ordered Sn₀.₂Ge₀.₈Te₀.₈Se₀.₂ (R3m) | perturbation theory (r²SCAN) | clamped-ion permittivity ε∞ used for AMSET transport calculations: 34.2
Tl₂HfTe₃ (P2₁/m), temperature: 600, bands: hse06, carriers: holes, doping: 19 | perturbation theory (r²SCAN) | clamped-ion permittivity ε∞ used for AMSET transport calculations: 13.0
Cu₂MgSnTe₄ (I4̄2m) | perturbation theory (r²SCAN) | clamped-ion permittivity ε∞ used for AMSET transport calculations: 11.8
Ca4PBr5 (C2/m), temperature: 300, bands: hse06, carriers: electrons, doping: 19 | perturbation theory (r²SCAN) | clamped-ion permittivity ε∞ used for AMSET transport calculations: 3.6
CaAg₂GeS₄ (P4̄2m) | perturbation theory (r²SCAN) | clamped-ion permittivity ε∞ used for AMSET transport calculations: 5.7
ordered In₀.₂Al₀.₈Sb (Imm2) | perturbation theory (r²SCAN) | clamped-ion permittivity ε∞ used for AMSET transport calculations: 10.8
Pb2Bi2O2S3 (C2/m), temperature: 900, bands: hse06, carriers: electrons, doping: 19 | perturbation theory (r²SCAN) | clamped-ion permittivity ε∞ used for AMSET transport calculations: 10.0
Y₄Zr₃O₁₂ (P1̄) | perturbation theory (r²SCAN) | clamped-ion permittivity ε∞ used for AMSET transport calculations: 4.2
KP (P2₁2₁2₁) | perturbation theory (r²SCAN) | clamped-ion permittivity ε∞ used for AMSET transport calculations: 5.7
Mg5ZnO6 (C2/m) | perturbation theory (r²SCAN) | clamped-ion permittivity ε∞ used for AMSET transport calculations: 3.2
AgMg₂GaSe₄ (Pmn2₁), temperature: 900, bands: hse06, carriers: holes, doping: 19 | perturbation theory (r²SCAN) | clamped-ion permittivity ε∞ used for AMSET transport calculations: 5.4
Bi₂TeS₂ (R3m) | perturbation theory (r²SCAN) | clamped-ion permittivity ε∞ used for AMSET transport calculations: 15.0